When trigonal Ce2ScCo6 [P-3m1] (non-spin-polarized) is calculated with DFT-PBE, the K0 is 146 GPa.

We ran DFT-r2SCAN on hexagonal LuOs3B2 [P6/mmm] and found that its K0 is 280 GPa.